Simulation summary

At the DFT-r2SCAN level, tetragonal (P42/nmc) HfO2 with Ti on 6.25% of the cation sites (clamped to the polar phase's (111) plane at +2% biaxial strain, in its own lowest orientation, one quasi-random Hf30Ti2O64 cell) (remark: the same calculation in r2SCAN+rVV10 missed its lab check; the tetragonal cell is distorted, and is tetragonal only on average) shows a mean static permittivity (at fixed strain) of 42.8, a static permittivity normal to the film (at fixed strain, with its fourfold axis at about 55° to the film's normal) of 40.5, a lowest principal static permittivity (at fixed strain) of 18.6, a middle principal static permittivity (at fixed strain) of 36.8 and a highest principal static permittivity (at fixed strain) of 73.1.
According to B2GP-PLYP-D3(BJ)//ωB97X-D3(BJ), gaseous AuCl(N2) (name: chloro(dinitrogen)gold) (remark: not checked against measurements) has a vertical ionization energy of 10.16 eV, an adiabatic ionization energy of 10.16 eV, a vertical electron affinity of 0.02 eV, an adiabatic electron affinity (the anion is in loosely held pieces) of 0.93 eV and an anion vertical detachment energy (the anion is in loosely held pieces) of 2.42 eV.
According to r2SCAN ΔSCF, an O atom (neighbours Zn at 1.94 Å (which has 4 O), In at 2.05 Å (5 O), In at 2.12 Å (6 O); 3.88 Å from the defect) at an O vacancy holding one H (charge -1; as H on metal; the missing O was bonded to 4 In; nearest metals In at 2.2 Å, In at 2.2 Å, In at 2.2 Å, In at 2.3 Å and In at 3.6 Å) in a-In–Ga–Zn–O with cation ratio In:Ga:Zn = 10:1:1 (remark: not checked against measurements; a learned potential made the glass; it may ionize in a larger cell; metals trap two of the electrons, and in HSE06 such forms are almost never as stable as charge +1; without the cell's charged background, about 0.2 eV higher per unit of positive charge) has a core-level O 1s binding-energy shift (relative to its element's mean in the defect-free film) of -0.74 eV.
At the transition-state theory on ωB97M-V//r2SCAN+rVV10 level, the reaction Si-H* + SiCl4 → Si-Cl* + SiHCl3 on (110) face of silicon in which every outermost atom carries one hydrogen atom (A = 1.25 nm², P = 10 Pa) (remark: r2SCAN+rVV10 missed its lab check on sticking probabilities) shows a Arrhenius activation energy of the reaction from the adsorbed state (250 °C) of 2.11 eV, a log10 of the rate constant of the reaction from the adsorbed state in s⁻¹ (250 °C) of -8.5, a log10 of the reverse rate constant in s⁻¹ (250 °C) of -9.4 and a log10 of the reaction probability per collision (250 °C) of -21.6.
At the RPBE//rev-vdW-DF2 level, the reaction RhCl(CO)2* + H* → Rh(CO)2* + HCl* on Al/Rh-terminated RhAl(110) (remark: this method puts whole depositions too far uphill) shows a reaction energy (each species adsorbed separately) of 0.43 eV.
According to DFT-HSE06, an O vacancy near the interface of Al2O3 on 4H-SiC(0001) (3.4 Å into the amorphous Al2O3 from interface 1, the Si face, (0001), of 4H-SiC against Al2O3, at a site bonded to 3 Al) (remark: one site in one model; includes a wider rearrangement of the stack; not converged with the cell's size; a lower structure may be missing; this method missed its lab check; includes rebonding) has a mass-weighted displacement ΔQ between the charge states (+2/0) of 22.8 amu^½ Å.
According to HSE06 on r2SCAN+rVV10 geometries, a free-standing (110) film of 7 cation layers cut from zinc blende (F-43m) AlN (4.4 x 4.4 x 4.4 Å reference cell for hkl, uncovered surfaces) (remark: this method missed its lab check; the k-mesh can miss a band edge) has an ionisation energy (from the bulk band edge, mean of both faces) of 6.93 eV.
At the r2SCAN+rVV10 on rev-vdW-DF2 geometries level, an ordered monolayer of the thiol C12H23F3S (R-SH → RS* + H*, R = 12,12,12-trifluorododecyl, H* on a surface anion) on bare (111) surface of Cu$_{2}$O (areal density 3.23 nm⁻², 1-molecule supercell) (remark: this kind of calculation missed its lab check; such changes were mostly too negative; a non-stoichiometric surface may be more stable; includes a rearrangement of the surface) shows a change in work function on coating (the step in the vacuum level, with no band bending) of -0.50 eV.
According to r2SCAN+rVV10//rev-vdW-DF2, the reaction MoHCp2* → MoH(Cp)* + (Cp)* on Mo(321) (remark: the same calculation in rev-vdW-DF2 missed its lab check) has an activation barrier from the adsorbed reactant of 0.22 eV.
According to PBE0-D3(BJ)//ωB97X-D3(BJ), the reaction TaCl$_{5}$(PH$_{3}$)(g) + e⁻ → TaCl$_{4}$(PH$_{3}$)(g) + Cl⁻(g) (remark: not checked against measurements) has a thermochemical threshold energy at 0 K of 0.13 eV.
According to r2SCAN+rVV10//rev-vdW-DF2, Cl-precovered Rh(111) (7.0 Cl per nm²) with adsorbed NH$_{2}$ (simulation cell of 1.01 nm² in the surface plane) (remark: the same calculation in rev-vdW-DF2 missed its lab check on clean surfaces; the slab's lower magnetic state isn't used) has a formation energy (against NH3(g) and H2(g)) of 0.08 eV and a change in adsorption energy from the clean surface (positive if weaker) of 0.66 eV.
At the DFT-PBEsol level, perovskite SrTiO3 with 1 Ta for Ti and 1 N for O in 8 formula units (lowest arrangement found, stress-free, space group P1, pseudocubic axes a ≤ b ≤ c, single domain at 0 K and fixed strain) (remark: the same calculation in r2SCAN+rVV10 missed its lab check; a very soft mode makes the permittivity uncertain along one axis; the cell is polar, so this may be a frozen ferroelectric's response; omits the quantum motion that keeps real SrTiO3 non-polar) shows a lowest principal static permittivity of 106, a middle principal static permittivity of 188 and a highest principal static permittivity of 309.
At the HSE06 (relaxed in HSE06) level, N_O in amorphous In-Ga oxide (In:Ga = 1:2) (substituting for O that had Ga neighbors at 1.93, 1.95 and 1.97 Å and one In at 2.15 Å, Fermi energy at the conduction band edge, with respect to ½N$_{2}$ and ½O$_{2}$) (remark: a learned potential made the glass; not checked against measurements, and a related check on crystals missed; one site in one model; may include the glass's own relaxation; includes a lasting rearrangement of the glass) shows a formation energy (charge +1) of 5.48 eV and a formation energy (charge 0) of 4.65 eV.
According to LDA on r2SCAN+rVV10 geometries, a Pbcn ZrO$_{2}$ (111) slab in vacuum (5 cation layers) (5.0 x 5.6 x 5.2 Å reference cell for hkl, uncovered surfaces) (remark: not checked against measurements; the Pbcn crystal isn't quite a minimum; it may have no barrier to the lower form; only metastable) has a surface energy (mean of both faces) of 1.45 J/m², an energy relative to the bulk monoclinic (P21/c) phase of 635.5 meV per cation and a magnitude of the difference between its faces' vacuum levels of 0.00 eV.
According to r2SCAN+rVV10//rev-vdW-DF2, CO on Si-terminated tetragonal WSi$_{2}$(112) (remark: the same calculation in rev-vdW-DF2 missed its lab check) has an adsorption energy (negative if bound) of -0.83 eV and a formation energy (against CH4(g), H2O(g) and H2(g)) of 2.24 eV.
According to optB88-vdW//rev-vdW-DF2, Ti(cyclo[CCHCHCHCH])(CH3)2Cp adsorbed on Si-terminated C49-TiSi2(021) (axes a < c < b) (remark: the same calculation in rev-vdW-DF2 missed its lab check) has a formation energy (against Ti(s), CH4(g) and H2(g)) of 10.21 eV.
At the binary-encounter-Bethe (BEB) theory on Hartree-Fock orbitals with an ωB97M-V threshold level, gaseous Ge(OH)(OiPr) (name: hydroxo(isopropoxo)germanium) (remark: not checked against measurements) shows a total electron-impact ionization cross section at 70 eV of 13.8 Å², a total electron-impact ionization cross section at 100 eV of 13.7 Å², a total electron-impact ionization cross section at 200 eV of 11.1 Å², a total electron-impact ionization cross section at 500 eV of 6.61 Å² and a total electron-impact ionization cross section at 1000 eV of 4.03 Å².
At the PBEsol ΔSCF on HSE06 geometries level, a Hf atom (bonded to 6 O at 2.06 to 2.29 Å; 0.0 Å from the defect's centre; 2.0 Å into the amorphous HfO2 from the interface) at a regular Hf atom (as a self-trapping site) (charge -1; spin moment 1 μB; 2.0 Å into the amorphous HfO2 from the interface) in a stack of amorphous HfO$_{2}$ film on amorphous SiO$_{2}$ (remark: atoms' shifts narrowly missed their lab check; one small model of the interface; the mean of any spin-split line; includes a wider rearrangement of the stack; the frozen core made Hf's shifts 21% too large in test molecules) shows a core-level Hf 4f binding-energy shift (relative to the same atom without the defect) of -0.90 eV.
According to HSE06 + one-dimensional multiphonon theory, Cu on Ga's site in β-Ga2O3 (C2/m) (on the Ga site with 6 O neighbours at a mean 2.00 Å, net spin 2 μB at charge 0 and 1 μB at charge -1) (remark: from an extrapolated curve; depends on where the coupling is taken; such values missed their lab check badly, and real capture can be far faster) has a direct multiphonon capture cross-section at 300 K (electron capture at charge 0) of 2.3e-19 cm², a direct multiphonon capture cross-section at 150 K (electron capture at charge 0) of 1.1e-19 cm², a direct multiphonon capture cross-section at 450 K (electron capture at charge 0) of 6e-19 cm², a direct multiphonon capture coefficient at 300 K (electron capture at charge 0) of 5.1e-12 cm³/s and an activation energy of the capture cross-section near 300 K (electron capture at charge 0) of 0.05 eV.
According to PBE0-D3(BJ), gaseous NbCp(CO)4 has a dipole moment of 4.04 D, a HOMO energy of -6.12 eV, a calculated HOMO-LUMO gap of 4.48 eV, a zero-point energy of 309.3 kJ/mol and a standard entropy at 298 K of 468 J/(mol K).
According to r2SCAN-D4//ωB97X-D3(BJ), dissociative ionization of gaseous RhCl$_{2}$ into RhCl + Cl⁺ + 2 e⁻ by electron impact (remark: not checked against measurements) has a thermochemical threshold energy at 0 K of 16.50 eV.
According to DFT-r2SCAN, an O atom (bonded to 2 In and 1 Ga; 3.27 Å from the defect) at interstitial H (charge +1; as a hydroxyl; nearest metals Zn at 2.6 Å, Zn at 2.6 Å, Zn at 2.7 Å, In at 2.9 Å and Ga at 3.1 Å) in amorphous InGaZnO4 (cooled at 270 K/ps) (remark: such values missed their lab check; a learned potential made the glass) has a quadrupole coupling C_Q of ¹⁷O of 4.09 MHz and a field-gradient asymmetry η of 0.86.
At the harmonic transition-state theory on r2SCAN+rVV10//rev-vdW-DF2 level, the reaction Mo(N(CH3)2)2* → Mo(CH3NCH2)(N(CH3)2)* + H* on Si-terminated Mo3Si(110) (remark: the same calculation in rev-vdW-DF2 missed its lab check on barriers; the barrier may be too low, as DFT didn't follow the whole path) shows a log10 of the forward rate constant in s⁻¹ (200 °C) of 4.0, a log10 of the forward rate constant in s⁻¹ (300 °C) of 5.7, a log10 of the forward rate constant in s⁻¹ (400 °C) of 6.9 and a log10 of the backward rate constant in s⁻¹ (300 °C, per site at unit coverages) of 6.9.
At the HSE06 on r2SCAN+rVV10 geometries level, SrTiO$_{3}$ (perovskite, 8 f.u.) with 1 Bi-for-Sr and 1 Li-for-Sr substitutions (lowest-energy configuration in the search, zero-stress geometry, symmetry P4mm) (remark: not checked against measurements) shows a calculated band gap of 3.60 eV.